Calculated properties

According to PBEsol, KI [Fm-3m] has a direction-averaged optical dielectric constant of 2.949, a polarization-averaged long-wavelength refractive index of 1.717 and an optical birefringence (extraordinary minus ordinary) of 0.000. Measurements on it find an electronic permittivity of 2.69 (NaCl structure, square of refractive index) and a refractive index of 1.6201 (at 10020 nm, 298 K).
According to AK13, layered alpha-lithium metaaluminate has a direction-averaged optical dielectric constant of 2.799, a polarization-averaged long-wavelength refractive index of 1.673 and an optical birefringence (extraordinary minus ordinary) of -0.063. Measurements on LiAlO2 (phase not stated) find a refractive index of 1.606 (at 589 nm, along c).
At the PBEsol level, MgCd3Sn2O8 [Pm] (remark: doubtful) shows a direction-averaged optical dielectric constant of 4.997 and a polarization-averaged long-wavelength refractive index of 2.236.
At the PBEsol level, SrO3 [Aea2] shows a direction-averaged optical dielectric constant of 3.119 and a polarization-averaged long-wavelength refractive index of 1.766.
According to PBEsol, NaAg2PS4 [I-42m] has a direction-averaged optical dielectric constant of 6.174 and a polarization-averaged long-wavelength refractive index of 2.485.
According to PBEsol, Al4P2BiAs [I-4] (remark: doubtful) has a direction-averaged optical dielectric constant of 10.72 and a polarization-averaged long-wavelength refractive index of 3.274.
According to PBEsol, TaNbN2 [Imm2] (remark: doubtful) has a direction-averaged optical dielectric constant of 22.79 and a polarization-averaged long-wavelength refractive index of 4.773.
According to PBEsol, Cs2Pb2IBr5 [Cm] (remark: doubtful) has a direction-averaged optical dielectric constant of 4.381 and a polarization-averaged long-wavelength refractive index of 2.093.
According to AK13, barium yttrium oxide [Fd-3m] has a direction-averaged optical dielectric constant of 3.441, a polarization-averaged long-wavelength refractive index of 1.855 and an optical birefringence (extraordinary minus ordinary) of 0.000.
At the PBEsol level, NaAlSnPbO6 [R3] (remark: doubtful) shows a direction-averaged optical dielectric constant of 5.365 and a polarization-averaged long-wavelength refractive index of 2.316.
According to PBEsol, PbBiSbO6 [P312] (remark: doubtful) has a direction-averaged optical dielectric constant of 5.592 and a polarization-averaged long-wavelength refractive index of 2.365.
According to PBEsol, BaPdO3 [C2/m] has a direction-averaged optical dielectric constant of 5.847 and a polarization-averaged long-wavelength refractive index of 2.418.